First-principles data

When trigonal Cl1 Fe1 O1 [P-3m1] is calculated with r2SCAN+rVV10, the density is 3.72 g/cm³ and the cohesive energy is 4.35 eV/atom. As measured, Cl1 Fe1 O1 (Pmmn) has a density of 3.606 g/cm³ (single crystal, X-ray density).

We ran DFT-r2SCAN on rhombohedral Ba3 H3 P1 [R-3c] and found that its density is 4.04 g/cm³ and its cohesive energy is 3.10 eV/atom.

When tetragonal Cl2 F2 Sn1 [I4/mmm] is calculated with rev-vdW-DF2, the density is 3.11 g/cm³ and the energy above competing phases is -26 meV/atom.

We ran r2SCAN+rVV10 on AlTe2 [R-3m] and found that its density is 4.83 g/cm³, its energy above competing phases is 175 meV/atom, its cohesive energy is 3.19 eV/atom and its states at Fermi level is 0.37 per eV per atom.

We ran r2SCAN+rVV10 on monoclinic Ca1 O5 Pb2 [C2/c] and found that its density is 7.34 g/cm³, its energy above competing phases is 129 meV/atom and its cohesive energy is 4.35 eV/atom.

When orthorhombic Hf1 Pb1 Pd1 [Amm2] is calculated with r2SCAN+rVV10, the density is 12.55 g/cm³, the cohesive energy is 5.12 eV/atom and the states at Fermi level is 0.704 per eV per atom.

We ran r2SCAN+rVV10 on cubic Bi1 Rh1 Zr1 [F-43m] and found that its density is 10.29 g/cm³, its energy above competing phases is -226 meV/atom and its cohesive energy is 5.62 eV/atom.

We ran DFT-r2SCAN on rhombohedral As2 O6 Sn1 Sr1 [R-3] and found that its density is 5.20 g/cm³ and its cohesive energy is 4.63 eV/atom.

We ran DFT-r2SCAN on cubic In1 Ni4 Zr1 [F-43m] and found that its density is 9.06 g/cm³, its energy above competing phases is -13 meV/atom, its cohesive energy is 4.83 eV/atom and its states at Fermi level is 0.79 per eV per atom.

When rhombohedral P1 S25 Tl1 Zn25 [R3] is calculated with DFT-r2SCAN, the density is 4.29 g/cm³, the energy above competing phases is 25 meV/atom and the cohesive energy is 3.16 eV/atom.

We ran rev-vdW-DF2 on rhombohedral Br1 Zr1 [R-3m] and found that its density is 5.69 g/cm³, its energy above competing phases is -22 meV/atom and its states at Fermi level is 0.18 per eV per atom.

When orthorhombic Ga3 Sb1 Zr2 [Pmma] is calculated with DFT-r2SCAN, the density is 7.14 g/cm³, the cohesive energy is 4.28 eV/atom and the states at Fermi level is 0.357 per eV per atom.

When orthorhombic F1 Lu1 Se1 [Pmmn] is calculated with r2SCAN+rVV10, the density is 6.72 g/cm³, the energy above competing phases is 161 meV/atom and the cohesive energy is 5.71 eV/atom.

When Sr2CoFeO6 [P4/mmm] is calculated with r2SCAN+U, the density is 5.65 g/cm³ and the states at Fermi level is 0.142 per eV per atom.

When Tb2HfAl9 [P4/mmm] is calculated with DFT-r2SCAN, the density is 5.60 g/cm³, the energy above competing phases is 29 meV/atom and the states at Fermi level is 0.23 per eV per atom.

When ilmenite NaBiO3 [R-3] is calculated with r2SCAN+rVV10, the density is 6.61 g/cm³ and the cohesive energy is 3.77 eV/atom. As measured, NaBiO3 (R-3) has a density of 6.5 g/cm³ (given as relative density).